Q: What does r²SCAN+rVV10 give for Ba6 H1 I3 Pt2 (C2/m, No. 12)?
A: The average net Bader charge per Ba atom is 1.20 e, the average net Bader charge per Pt atom is -1.89 e, the average net Bader charge per H atom is -0.83 e and the average net Bader charge per I atom is -0.86 e.

Q: What does r2SCAN give for Hf3Zr (P63/mmc)?
A: The average net Bader charge per Hf atom is -0.16 e and the average net Bader charge per Zr atom is 0.49 e.

Task: estimate the r2SCAN result for Ga1 La1 Pd1 Y1 (Amm2, No. 38).
Answer: Vzz(La) 10.2 ×10²¹ V/m², asymmetry parameter η of the La EFG tensor 0.11, absolute value of eQV_zz/h at the lanthanum nucleus 50.9 MHz, highest-frequency La NQR line 10.9 MHz, Vzz(Y) -0.95 ×10²¹ V/m² and asymmetry parameter η of the Y EFG tensor 0.36

Q: What does r2SCAN give for Ni3Ir (Pnma)?
A: The magnetic moment on the iridium atom is 0.43 Bohr magnetons.

Q: What does r2SCAN give for B1 Ni1 Rh2 Y1 (P4/mmm, No. 123)?
A: The lightness (L*) is 82, the CIELAB a* is -4, the colour coordinate b* is 8 and the chroma C* is 9.

Q: What does r2SCAN give for Al1 H6 K1 Mn1 (P-6m2, No. 187)?
A: The conduction-band effective mass parallel to the ab plane is 2.8 m₀ and the me* along c is 1.8 m₀.

Q: What does r2SCAN give for O2 Sc3 Se2 (C2/m, No. 12)?
A: The real dielectric function ε1(633 nm) is 3.1 and the imaginary part of the dielectric function at 633 nm is 1.7.

Q: What does r2SCAN give for LaCu8Zn4 (I4/mmm)?
A: The bulk resistivity times mean free path along the axis where the product is largest is 14.3 ×10⁻¹⁶ Ω m².

Task: estimate the r2SCAN result for Mg4In2Ga3 (C2/m).
Answer: number of 5s electrons per indium atom in filled states 1.4, occupied In 5s band center relative to the Fermi level -5.39 eV, number of 5p electrons per indium atom in filled states 2.6, occupied In 5p band center relative to the Fermi level -3.30 eV, number of 4s electrons per gallium atom in filled states 1.5 and occupied Ga 4s band center relative to the Fermi level -5.74 eV

Q: What does r2SCAN give for CsCl-type CaPd (Pm-3m)?
A: The plasma energy ħω_p is 4.85 eV, the vF,rms is 7.68 ×10⁵ m/s and the ρ0 × λ is 17.1 ×10⁻¹⁶ Ω m².

Q: What does r2SCAN give for Ba2 O6 Ta1 Tl1 (I4/m, No. 87)?
A: The mean atomic volume is 14.9 Å³/atom.

Task: estimate the r2SCAN result for As1 C2 Ga1 V4 (P-6m2, No. 187).
Answer: V–C nearest-neighbor distance 2.02 angstrom, V–As nearest-neighbor distance 2.51 angstrom and V–Ga nearest-neighbor distance 2.70 angstrom

Q: What does r2SCAN give for YMgRh4In2 (P4/mmm)?
A: The imaginary part of the dielectric constant due to interband transitions at 0.5 eV is 28, the imaginary part of the dielectric constant due to interband transitions at 0.75 eV is 32, the imaginary part of the dielectric constant due to interband transitions at 1 eV is 30, the imaginary part of the dielectric constant due to interband transitions at 1.25 eV is 27, the imaginary part of the dielectric constant due to interband transitions at 1.5 eV is 27 and the imaginary part of the dielectric constant due to interband transitions at 2 eV is 18.

Q: What does r2SCAN give for Al1 Pd12 Sc3 (P4/mmm, No. 123)?
A: The electronic DOS at the Fermi energy is 0.63 per eV per atom.

Q: What does r²SCAN+rVV10 give for Cl4 F2 K2 Os1 (I4/mmm, No. 139)?
A: The electron effective mass for density of states calculations is 17 m₀, the effective density of states in the conduction band at 300 K is 1.7e+21 cm⁻³, the energy separation to the next conduction band of the same spin is 0.00 eV, the mh* is 2.1 m₀, the density-of-states mass md* for holes is 3.6 m₀ and the effective density of states in the valence band at 300 K is 1.7e+20 cm⁻³.

Task: estimate the r²SCAN+rVV10 result for tantalum triselenide (Pmmn, No. 59).
Answer: number of 5d electrons per tantalum atom in filled states 3.8, number of 4p electrons per selenium atom in filled states 4.3 and occupied Se 4p band center relative to the Fermi level -2.96 eV